{"compound": "m-ZrO₂ (1̄11) slab in vacuum (P21/c, 6 cation layers)", "system": "1 substitutional Ca (Zr site, second cation layer) and 1 V_O per 44 Å² supercell, clean slab", "method": "r2SCAN+rVV10", "remark": "this method missed its lab check; includes a move of the O vacancy to the surface", "Ca segregation energy relative to the film center, negative when favorable [eV per Ca]": -1.023}
{"compound": "the sublimation 1/4 Zn4(C5H9O2)4(Et)4(s) → ZnC7H14O2(g) (C5H9O2 has SMILES [O-]CC1CCCO1)", "system": "molecular crystal, space group I41/a, 2 formula units per primitive cell", "method": "rev-vdW-DF2", "remark": "this method missed its lab check on differences between like compounds; this functional's sublimation energies depend on the pseudopotentials", "static-lattice sublimation energy [kJ mol⁻¹]": 131.8, "heat of sublimation at 298 K [kJ mol⁻¹]": 128.8}
{"compound": "hexagonal boron nitride", "system": "Al substitutional on B (Al_{B}), total magnetization (μB): 0 for q = 0, 1 for q = -1", "method": "HSE", "remark": "one charge is never the lowest (negative U)", "(0/-) level relative to the valence band maximum [eV]": 5.21, "(0/-) level's depth below the conduction band minimum [eV]": 0.34}
{"compound": "V_Ga near the Si₃N₄/Al₀.₂₅Ga₀.₇₅N interface on the polar faces of Al₀.₂₅Ga₀.₇₅N", "system": "site 3.2 Å inside Al₀.₂₅Ga₀.₇₅N from interface 1, where the metal face (0001) of Al₀.₂₅Ga₀.₇₅N meets Si₃N₄, with 4 N nearest neighbours", "method": "TASK", "remark": "one site in one model; one charge is only metastable; the defect moves or rebonds away from this site; the same calculation in HSE06 missed its lab check", "+4/+3 CTL relative to the Al₀.₂₅Ga₀.₇₅N VBM [eV]": -0.23}
{"compound": "argutite (germanium dioxide)", "system": "Y substitutional on Ge (Y_{Ge}), charge +1, spin 1, about C2v symmetry, nucleus: O with 2 Ge at 1.94 to 1.98 Å and 1 Y at 2.32 Å, with the most spin, mean of 2 alike", "method": "r2SCAN on HSE06 geometries", "remark": "in a test radical the isotropic part was over 25% off the all-electron value", "¹⁷O isotropic hyperfine coupling constant [MHz]": -37.9, "electron–nuclear dipolar coupling constant T for ¹⁷O (A∥ = A_iso + 2T) [MHz]": -47.4}
{"compound": "Ni₂Al₃", "space_group": "P3̄m1, no. 164", "system": "Cd substitutional on Ni (Cd_{Ni})", "method": "RPBE on r2SCAN geometries", "remark": "not checked against measurements", "Cd impurity formation energy, referenced to bulk Cd and bulk Ni [eV]": 2.57}
{"compound": "Al₂O₃/GaN(0001) stack", "system": "O atom (bonded to 4 Ga at 1.97 to 2.19 Å; 0.1 Å from the defect's centre; 1.5 Å into the GaN from the interface at the Ga face (0001) of GaN) at an N vacancy (charge +1; 1.5 Å into the GaN from the interface at the Ga face (0001) of GaN) in a stack", "method": "PBEsol ΔSCF on HSE06 geometries", "remark": "atoms' shifts narrowly missed their lab check; one small model of the interface; the glass has partly ordered; includes a wider rearrangement of the stack; atoms move off their sites; includes this model's interface dipole", "O 1s core-level shift with respect to the mean binding energy in the interior of a-Al₂O₃ without the defect [eV]": 0.23, "initial-state part of ΔE_B(O 1s) w.r.t. the mean E_B of interior sites in amorphous Al₂O₃ with the defect absent [eV]": 1.71, "final-state contribution to the O 1s core-level shift relative to the mean line inside defect-free amorphous Al₂O₃ [eV]": -1.48}
{"compound": "a Si dangling bond (backed by two Si and one O) with As in place of the Si near the interface of HfO2 on Si(001)", "system": "0.5 Å into the Si from interface 1, the upper (001) face of Si against HfO2", "method": "HSE", "remark": "one site in one model; a metastable level; this method missed its lab check", "(0/-1) charge transition level above the Si VBM [eV]": 0.97, "(-1/-2) charge transition level above the Si VBM [eV]": 0.93}
{"compound": "gas-phase dissociation Ti(SiH3)(NMe2)3⁻ → Ti(SiH3)(NMe2)2 + NMe2⁻", "method": "ωB97M-V//ωB97X-D3(BJ)", "remark": "not checked against measurements", "dissociation energy at 0 K [eV]": 3.94}
{"compound": "clean Ge(100)-p(2×2) with buckled dimers", "system": "N atom (bonded to 2 C and Si) of intact adsorbed SiH(NMe2)3, surface coverage 0.78 nm⁻²", "method": "HSE06 ΔSCF on r2SCAN+rVV10 geometries", "remark": "not checked against measurements", "N 1s binding energy shift with respect to N bound to 2 C and one Si in gaseous tris(dimethylamino)silane [eV]": 1.02}
{"compound": "gaseous GaCl2(OtBu)", "system": "name: (tert-butoxo)dichlorogallium", "method": "binary-encounter-Bethe (BEB) theory on G0W0 levels//ωB97X-D3(BJ)", "remark": "not checked against measurements", "Maxwellian electron-impact ionization rate coefficient at T_e = 2 eV [m³/s]": 3.2e-16, "Maxwellian electron-impact ionization rate coefficient at T_e = 3 eV [m³/s]": 3.3e-15, "Maxwellian electron-impact ionization rate coefficient at T_e = 5 eV [m³/s]": 2.5e-14, "Maxwellian electron-impact ionization rate coefficient at T_e = 10 eV [m³/s]": 1.4e-13}
{"compound": "rutile tin dioxide", "system": "Au substitutional on Sn (Au_{Sn}), total magnetization (μB): 0 for q = +1, 1 for q = 0", "method": "HSE06 + one-dimensional multiphonon theory", "remark": "the carrier changes its orbital on the way; from an extrapolated curve; such values missed their lab check badly, and real capture can be far faster", "electron capture cross section by direct multiphonon emission at room temperature for the defect in charge state +1 [cm²]": 1.3e-14, "electron capture cross section by direct multiphonon emission at 150 K for the defect in charge state +1 [cm²]": 2.9e-14, "electron capture cross section by direct multiphonon emission at 450 K for the defect in charge state +1 [cm²]": 8.2e-15, "direct multiphonon electron capture coefficient at room temperature for the defect in charge state +1 [cm³/s]": 3.3e-07, "local Arrhenius activation energy of the electron-capture cross-section σ_n at about 300 K, trap charge +1 before capture [eV]": -0.03}
{"compound": "niobium carbide (NbC)", "space_group": "Fm3̄m, no. 225", "system": "Ni substitutional on Nb (Ni_{Nb})", "method": "optB86b-vdW on r2SCAN geometries", "remark": "not checked against measurements", "Ni impurity formation energy, referenced to bulk Ni and bulk Nb [eV]": 3.95}
{"compound": "Pt monomer on Rh(111)", "method": "GGA-PBEsol", "remark": "the same calculation in r2SCAN+rVV10 missed its lab check on metal adatoms", "energy of adsorption from the free atom (negative for stable adsorption) [eV]": -5.228}
{"compound": "Mo(N(CH₃)₂)4* → Mo(N(CH₃)₂)3* + N(CH₃)₂* step on Zn-covered Mo(110) (14.3 Zn atoms per nm²)", "system": "in-plane cell area 1.75 nm²", "method": "r2SCAN+rVV10//rev-vdW-DF2", "remark": "the same calculation in rev-vdW-DF2 missed its lab check on clean surfaces' barriers; DFT didn't follow the whole path; it binds differently on the clean surface", "difference in gas-referenced transition-state energy between the covered and clean surfaces (covered − clean) [eV]": 3.56}
{"compound": "non-crystalline InGaZnO₄ formed by cooling at 3 kelvin per picosecond", "system": "Ga atom (bonded to 4 O; 3.92 Å from the defect) at an O vacancy holding one H (charge -1; as H on metal; the missing O was bonded to 2 In and 1 Zn; nearest metals In at 1.8 Å, In at 1.9 Å, Zn at 2.2 Å, Ga at 3.3 Å and Zn at 3.5 Å)", "method": "r²SCAN", "remark": "not checked against measurements; a learned potential made the glass; it may ionize in a larger cell; metals trap two of the electrons, and in HSE06 such forms are almost never as stable as charge +1; without the cell's charged background, about 0.2 eV higher per unit of positive charge; with the core hole its sign may differ", "ΔE_B(Ga 1s, initial state) with respect to the pristine-film Ga average [eV]": -0.04, "Ga 1s BE shift (initial state only, same atom, defective minus pristine) [eV]": -0.04}